| Crystal | Symmetry | Case | Method | Remark | Result |
|---|---|---|---|---|---|
| surface reaction Ru(CH₃NC(CH₃)NCH₂)(ads) → Ru(ads) + CH₃NC(CH₃)NCH₂(ads) on RuAl(100) (Al termination) | - | - | optB88-vdW//rev-vdW-DF2 | this method puts whole depositions too far uphill | reaction energy (each species adsorbed separately) 0.00 eV |
| dissociation of adsorbed HCHO into adsorbed CH₂ and O on Rh(211) | - | - | rev-vdW-DF2 | - | C-O distance in the transition state (breaking bond) 1.97 Å; magnitude of the transition state's imaginary frequency (rigid slab) 480 cm-1; net Bader charge on the adsorbate in the transition state -0.72 e; zero-point correction to the forward barrier -0.06 eV |
| amorphous silicon oxyfluoride (SiOF) whose F atomic fraction is 7% (represented by Si₃₆F₈O₆₈) | - | reaction Si-F + NH3 → Si-NH2 + HF of one molecule with one Si-F bond, lowest of all such bonds tested | rev-vdW-DF2 on r2SCAN+rVV10 geometries | barely checked against measurements; the glass is a bond-switching model; probably about 0.2 eV too low, to judge by coupled cluster on molecules | transition-state energy (relative to the free gas and the empty glass) 0.40 eV |
| one extra In atom in carbon-doped silicon oxide (SiCOH) with a 1:3 methyl-to-Si ratio | - | charge state q = +2, electron chemical potential at midgap, average over the cells' most stable sites | PBEsol on r2SCAN geometries | not checked against measurements; the glass is a bond-switching model | solution energy (against bulk In) 4.38 eV; solution energy (against a free In atom) 1.66 eV |
| clean (110) surface of molybdenum | - | C atom (bonded to H and 2 C, and to 3 Mo of the surface; one of 2 alike) of intact adsorbed (benzene)(1,3-cyclohexadiene)ruthenium, surface coverage 0.89 nm⁻² | RPBE ΔSCF on r2SCAN+rVV10 geometries | its lab check passed, but had no case like this; partly dissociated, with a bond stretched by over 18% | core-level C 1s binding energy (from the Fermi level, calibrated to one measured line) 284.47 eV |
| low-density amorphous InGaZnO₄ (5.53 g/cm³) | - | In atom (with a share of the trapped electrons; neighbours O at 2.13, 2.18, 2.24 and 2.26 Å; nearest metal In at 2.81 Å; 3.74 Å from the defect) at interstitial H (charge -1; as a hydroxyl; nearest metals Zn at 2.3 Å, In at 2.5 Å, In at 2.6 Å, In at 3.0 Å and Ga at 3.5 Å) | r²SCAN | such values missed their lab check, which had only other elements; a learned potential made the glass; metals trap two of the electrons, and in HSE06 such forms are almost never as stable as charge +1; includes a lasting rearrangement of the glass; the sign means little, as η is near 1 | quadrupole coupling C_Q of ¹¹⁵In 192 MHz; field-gradient asymmetry η 0.97 |
| Bi₅K₆Zn | Pmmn | cell edges ordered a < c < b | r²SCAN | without dispersion, so weakly bound layers or chains may lie too far apart | lattice constant a 5.536 Å; lattice constant b 15.342 Å; lattice constant c 11.585 Å |
| Mg in place of one Co atom 0.1 Å below the Co/Si-terminated CoSi(100) surface | - | Mg relaxes off the site | BEEF-vdW on rescaled rev-vdW-DF2 geometries | the same calculation in rev-vdW-DF2 missed its lab check on pure metals | segregation energy (from the like site 4.3 Å deep, negative if this site is favored) -1.96 eV |